DFT results

Q: What does HSE06 give for KIn2NpI6 [R3, #146]?
A: The computed band gap is 2.90 eV.

Task: estimate the HSE06 result for CaFe2O2(AsO4)2 [C2/m, #12].
Answer: computed band gap 1.98 eV